{"compound": "Ge(100)-(2×1):H,SH with one of each on every dimer and all SH along the same edge of the row", "system": "F atom (in F5W; bonded to W; F-W 1.88 Å; one of 4 alike) of the adsorbed product of the step S-H* + WF6 → S-WF5* + HF, θ = 0.78 nm⁻²", "method": "r2SCAN ΔSCF on r2SCAN+rVV10 geometries", "remark": "not checked against measurements; the product may have lower forms", "initial-state part of the F 1s shift (relative to F bonded to W in gaseous WF6) [eV]": -1.01}
{"compound": "OH-terminated a-HfO2 (6.7 OH/nm² before exposure) after taking up 1.7 HCl/nm²", "system": "in-plane supercell area: 1.20 nm2", "method": "r2SCAN+rVV10", "remark": "a rebuilt layer, which a real surface needn't reach; one patch of a glass that a learned potential made", "shift of the vacuum level from the unmodified surface (against the potential deep in the slab) [eV]": 0.78}
{"compound": "zinc-blende InAs", "system": "Bi atom occupying an As lattice site (BiAs), charge state q = 0", "method": "HSE06 (partly with r2SCAN force constants) + T-matrix", "remark": "not checked against measurements", "lowest resonant phonon-scattering frequency (sharp or broad, from the scattering phase shifts) [THz]": 1.3}
{"compound": "gas-phase abstraction (η6-ethylbenzene)(η4-1,3-butadiene)ruthenium + NH2 → Ru(cyclo[C(CHCH3)CHCHCHCHCH])(CH2CHCHCH2) + NH3", "system": "PhEt: ethylbenzene", "method": "ωB97X-D3(BJ)", "reaction entropy at 298 K and 1 bar [J/(mol K)]": 3.9, "zero-point contribution to the reaction enthalpy [kJ/mol]": 3.0}
{"compound": "CH2CF2 adsorbate on Ir(100)", "method": "optB88-vdW//rev-vdW-DF2", "remark": "the same calculation in rev-vdW-DF2 missed its lab check", "adsorption energy (negative if bound) [eV]": -1.65, "formation energy (against CH4(g), HF(g) and H2(g)) [eV]": 2.02}
{"compound": "monoclinic ZrO2", "space_group": "P21/c", "system": "Be on Zr's site, net spin 1 μB at charge -1 and 0 μB at charge -2", "method": "HSE06", "remark": "it has rearranged away from the named sites; one charge is never the lowest (negative U)", "transition level above valence band (-1/-2) [eV]": 0.97, "transition level below conduction band (-1/-2) [eV]": 4.32}
{"compound": "a-InGaZnO (In:Ga:Zn = 1:4:1)", "system": "O atom (bonded to 3 Ga; 2.84 Å from the defect) at an O vacancy holding two H (charge +2; as one H on metal and a hydroxyl; the missing O was bonded to 1 In, 1 Ga and 2 Zn; nearest metals Zn at 1.9 Å, Zn at 2.0 Å, Ga at 2.2 Å, In at 2.4 Å and Ga at 3.5 Å)", "method": "r²SCAN", "remark": "such values missed their lab check; a learned potential made the glass; the structure isn't a minimum in HSE06", "quadrupole coupling C_Q of ¹⁷O [MHz]": 5.21, "field-gradient asymmetry η": 0.12}
{"compound": "an extra In atom in amorphous TiN", "system": "relaxed from the largest voids, mean over sites", "method": "r²SCAN", "remark": "this method missed its lab check; a learned potential made the glass; the glass settled further at some sites; single hops understate the barrier to diffusion", "solution energy at the easiest hop's saddle (against bulk In) [eV]": 4.56}
{"compound": "aqueous cleavage of the Si-O bond of Si(CH=CH2)(CH3)2-OSiH3 (a cluster model of a silylated oxide or low-k film) by H3PO4", "system": "extra explicit H2O: 3, etchant: 1 mol/L, pathway: direct, no adduct", "method": "LC-ωPBE-D3(BJ)/SMD//B3LYP-D4", "remark": "this method missed its lab check; the change with temperature is unreliable", "log10 of the Eyring rate per bond in s⁻¹ (80 °C, 1 mol/L of etchant)": -2.8, "log10 of the Eyring rate per bond in s⁻¹ (160 °C, 1 mol/L of etchant)": -1.7}
{"compound": "TiN", "space_group": "Fm-3m", "system": "free-standing 1.06 nm thick (100) film, 5 atomic layers, with 5.6 O atoms/nm² adsorbed in an ordered layer on the top face, 300 K, current along [001]", "method": "r²SCAN", "remark": "not checked against measurements; partly reconstructed from the ideal cut", "ballistic conductance per width (Fermi level shifted by -0.2 eV) [G₀/nm]": 11.0, "ballistic conductance per width (Fermi level shifted by -0.1 eV) [G₀/nm]": 11.2, "ballistic conductance per width (Fermi level shifted by +0.1 eV) [G₀/nm]": 12.6, "ballistic conductance per width (Fermi level shifted by +0.2 eV) [G₀/nm]": 13.7}
{"compound": "SiO2 in a low-density amorphous state", "system": "reaction Si-O + H2 → Si-H + H-O of one molecule with one Si-O bond, at a representative 1.61 Å Si–O bond, attacked Si coordinated by 4 O, leaving O by 2 Si, Si–O–Si angle 125°, before adsorption of the molecule", "method": "r2SCAN+rVV10", "remark": "the glass is a bond-switching model", "Bader charge of the attacked Si [e]": 3.26, "Bader charge of the leaving O [e]": -1.63}
{"compound": "ZnF2(110)", "system": "ligand transfer F* + SOCl2 → Cl* + SOFCl, which hands Cl to a top Zn atom (originally bonded to 5 F), in-plane supercell area: 1.65 nm2", "method": "RPBE//r2SCAN+rVV10", "remark": "r2SCAN+rVV10 missed its lab check on barriers; a lower path may exist; a more strongly bound state lies off this path", "overall barrier (largest rise from any state to a later one, desorption included) [eV]": 0.66}
{"compound": "hexagonal GaN", "system": "Rh atom occupying a Ga lattice site (RhGa), charge +2, atom: N with 1 Rh at 1.92 Å and 3 Ga at 2.02 Å, 1.9 Å from the defect", "method": "r²SCAN", "Bader charge of N (ground state) [e]": -1.29, "change in the Bader charge of N (from the perfect crystal) [e]": 0.32}
{"compound": "interstitial C near the interface of nitrided SiO2 on the polar faces of 4H-SiC", "system": "0.6 Å into the amorphous SiO2 from interface 2, the C face, (000-1), of 4H-SiC against nitrided SiO2, bonded to 1 C + 3 Si at charge +2, bonded to 1 C + 2 Si at charge -4, Fermi level at the VBM of 4H-SiC, against graphite", "method": "HSE06", "remark": "one site in one model; its depth differs with its charge; not checked against measurements", "formation energy (charge +2) [eV]": 1.61, "formation energy (charge +1) [eV]": 2.09}
{"compound": "bare Mo(110)", "system": "band of the symmetric Si-C stretch of CH3 bonded to Mo and Si (one mode per cell) at the reacting site after the step SiMe3(NMe2) → SiMe3* + NMe2*, 1.1 nm² cell", "method": "r2SCAN+rVV10", "remark": "not checked against measurements; the product may have lower forms", "infrared intensity (per cell, field normal to the surface) [km/mol]": 3.0}
{"compound": "C2H5(ads) → CH3(ads) + CH2(ads) on η2-phase CuAl(001), Al/Cu-terminated, Miller indices referred to axes b < c < a", "method": "r2SCAN+rVV10//rev-vdW-DF2", "remark": "not checked against measurements", "reaction energy (each species adsorbed separately) [eV]": 0.14}
{"compound": "2H-AlN", "system": "Sc atom occupying an Al lattice site next to a Be atom occupying an Al lattice site (ScAl–BeAl), charge +1, spin 1, about C1 symmetry, nucleus: Al with 4 N at 1.86 to 1.89 Å, 1.89 Å from the atom with the most spin", "method": "DD-PBE0 on HSE06 geometries", "quadrupole coupling eQVzz/h of ²⁷Al [MHz]": 3.50, "net spin on the atom (in its Voronoi cell) [electrons]": -0.001}
{"compound": "a shorted capacitor of polar (Pca21) HfO2 (001) between B-ended TiB2(0001) electrodes", "system": "8 cation planes thick, AlB2-type TiB2 strained to fit the film, abrupt single-domain model, polarization counted from cubic fluorite", "method": "LDA on r2SCAN+rVV10 geometries", "remark": "not checked against measurements", "out-of-plane electric field in the film (negative if it opposes the polarization) [MV/cm]": 4.5}
{"compound": "Rh(CH2CHCH2)3 adsorbed on the Rh(111) surface precovered with 3.8 × 10^14 N atoms/cm²", "system": "periodic surface cell of 1.57 square nanometres", "method": "optB88-vdW//rev-vdW-DF2", "remark": "the same calculation in rev-vdW-DF2 missed its lab check on clean surfaces; it may split as it lands; it binds differently on the clean surface", "change in adsorption energy from the clean surface (positive if weaker) [eV]": 0.26}
{"compound": "rhombohedral YOF", "space_group": "R-3m", "system": "Cd atom occupying an Y lattice site (CdY)", "method": "HSE06", "remark": "a charge may not be stable; the carriers may be the host's own; a further charge may be stable; not checked against measurements", "lowest stable charge [e]": -4}
{"compound": "β-Ga2O3", "space_group": "C2/m", "system": "Cl atom occupying an O lattice site next to a Ca atom occupying a Ga lattice site (ClO–CaGa), charge +1, spin 1/2, on the O site with 3 Ga at a mean 1.91 Å and the Ga site with 6 O at a mean 2.00 Å, about C1 symmetry, nucleus: Ga with 6 O at 1.92 to 2.07 Å, 2.07 Å from the atom with the most spin", "method": "PBEsol on HSE06 geometries", "remark": "the isotropic part lacks core polarization", "isotropic ⁶⁹Ga hyperfine coupling a [MHz]": -41.1, "axial ⁶⁹Ga hyperfine coupling b (A∥ = a + 2b) [MHz]": -0.34}
{"compound": "N on O's site near the interface of amorphous Al2O3 on amorphous InGa3Zn2O8", "system": "1.2 Å into the amorphous Al2O3 from interface 1, at a site bonded to 2 Al + 1 Ga", "method": "TASK", "remark": "one site in one model; the glass itself may hold the carrier; the same calculation in HSE06 missed its lab check", "transition level above valence band of amorphous InGa3Zn2O8 (0/-1) [eV]": 0.99}
{"compound": "the reaction SiCl2I2* → SiClI2* + Cl* on Si-terminated ZrSi2(021) (axes c < a < b)", "method": "harmonic transition-state theory on r2SCAN+rVV10//rev-vdW-DF2", "remark": "the same calculation in rev-vdW-DF2 missed its lab check on barriers; the path may rise further; only an estimate, as no saddle converged", "log10 of the forward rate constant in s⁻¹ (200 °C)": 10.2, "log10 of the forward rate constant in s⁻¹ (300 °C)": 10.5, "log10 of the forward rate constant in s⁻¹ (400 °C)": 10.7, "log10 of the backward rate constant in s⁻¹ (300 °C, per site at unit coverages)": -4.4, "log10 of the reaction probability per collision from the gas (300 °C)": -0.8}
{"compound": "Si(111):Cl (1 Cl per top Si) after Cl → F exchange at 2.6 sites/nm²", "system": "recoil ejection of SiF from the surface, SiF recoiling as a unit along the outward normal, bound to the surface by 3 Si–Si bonds, its Si initially 2.06 Å below the uppermost atom, 1.15 nm² supercell at 0 K", "method": "RPBE on r2SCAN geometries", "remark": "the same calculation in r2SCAN missed its lab check on differences between elements' cohesive energies", "frozen-atom removal energy (to take neutral SiF far away with every atom frozen) [eV]": 5.24}
{"compound": "otherwise clean Si(001)-2×1", "system": "reaction SiH2Cl* → SiHCl* + H* (decomposition of an adsorbed fragment; the group's H moves to a surface Si atom that is three or more bonds from its site, and its Si atom bonds to a surface Si atom that is two bonds from its site) at the two atoms of one dimer (Ge-SiH2Cl and Ge-Cl), 2.36 nm² cell", "method": "transition-state theory on r2SCAN+rVV10", "remark": "this method missed its lab check on barriers; a lower path may exist; may be too high, as neighbouring dimers tilt alike at a saddle; other bonds change too; the reference surface relaxed to a lower form", "log10 of the rate constant of crossing the barrier in s⁻¹ (400 °C)": 1.8, "log10 of the rate constant of crossing the barrier in s⁻¹ (600 °C)": 4.2, "log10 of the rate constant of crossing the barrier in s⁻¹ (800 °C)": 5.8, "log10 of the rate constant of crossing the barrier in s⁻¹ (1000 °C)": 6.8}
{"compound": "amorphous InZnO_x (In/Zn = 5/1)", "system": "O atom (bonded to 4 In; 3.40 Å from the defect) at an O vacancy holding one H (charge +1; as H on metal; the missing O was bonded to 4 In; nearest metals In at 2.1 Å, In at 2.2 Å, In at 2.2 Å, In at 2.4 Å and In at 3.8 Å)", "method": "r²SCAN", "remark": "such values missed their lab check; a learned potential made the glass; includes a lasting rearrangement of the glass", "quadrupole coupling C_Q of ¹⁷O [MHz]": 2.54, "field-gradient asymmetry η": 0.48}
{"compound": "InSb (F-43m) with Al replacing 3.12% of the In atoms (4.5×10²⁰ cm⁻³)", "system": "periodically arranged neutral impurities, cell dimensions from r2SCAN+rVV10 for the undoped crystal, no spin-orbit interaction", "method": "HSE06 on r2SCAN geometries", "remark": "this method missed its lab check", "calculated change in the band gap on doping (between the host-like band edges) [eV]": 0.020}
{"compound": "IrAl", "space_group": "Pm-3m", "system": "silicon atoms randomly occupying aluminum lattice sites, 24% of Al sites, equivalent to 11.8 per 100 total lattice sites", "method": "GGA-PBEsol", "remark": "a cell changed shape, which a film might not allow", "density of states at the Fermi level [states/(eV atom)]": 0.23}
{"compound": "gas-phase dissociative ionization e⁻ + ZnMe(SiMe3) → Zn(SiMe3) + CH3⁺ + 2 e⁻", "method": "CCSD(T)//ωB97X-D3(BJ)", "remark": "not checked against measurements", "thermochemical threshold energy at 0 K [eV]": 12.85}
{"compound": "BPSG with an atomic ratio B:P:Si = 3:2:14 (modeled as Si28B6P4O75)", "system": "reaction Si-O + H2S → Si-SH + H-O of one molecule with one Si-O bond, at one 1.6 Å bond selected for low product energy, attacked Si coordinated by 4 O, leaving O by 1 B and 1 Si, Si–O–B angle 140°", "method": "r2SCAN+rVV10", "remark": "the glass is a bond-switching model", "zero-point correction to the energy of the molecule beside the bond before it reacts (relative to the free gas and the empty glass) [eV]": 0.07, "zero-point correction to the transition-state energy (relative to the free gas and the empty glass) [eV]": 0.02, "zero-point correction to the reaction energy (from the free gas and the empty glass) [eV]": 0.16}
{"compound": "a-InGaZnO (In:Ga:Zn = 1:1:4)", "system": "O atom (bonded to 1 In and 2 Zn; 3.01 Å from the defect) at an O vacancy holding one H (charge +1; as H on metal; the missing O was bonded to 1 In, 1 Ga and 2 Zn; nearest metals Ga at 1.8 Å, Zn at 2.0 Å, In at 2.5 Å, Zn at 2.6 Å and Ga at 3.2 Å)", "method": "HSE06 on r2SCAN geometries", "remark": "such values missed their lab check; a learned potential made the glass", "quadrupole coupling C_Q of ¹⁷O [MHz]": 5.94}
{"compound": "amorphous InZnO_x (In/Zn = 1/2)", "system": "Zn atom (neighbours O at 1.95, 1.96, 1.98 and 1.99 Å; nearest metal Zn at 2.81 Å; 2.31 Å from the defect) at interstitial H (charge +1; as a hydroxyl; nearest metals Zn at 2.3 Å, Zn at 2.4 Å, Zn at 2.6 Å, Zn at 2.6 Å and Zn at 2.6 Å)", "method": "r²SCAN", "remark": "such values missed their lab check; a learned potential made the glass", "quadrupole coupling C_Q of ⁶⁷Zn [MHz]": 28.5, "field-gradient asymmetry η": 0.11}